| crystal | symmetry | case | method | result |
|---|---|---|---|---|
| AuSbSn8 | C222, orthorhombic | at 4 GPa | DFT (r2SCAN) | distance from antimony to the furthest atom in its first coordination sphere 3.139 Å; ΔV/V -6.426 % |
| Al2InSb3 | P1, triclinic | +1.5% uniaxial strain along [001] | DFT (r2SCAN) | distance from antimony to the furthest atom in its first coordination sphere 2.834 Å; average transverse strain -0.386 % |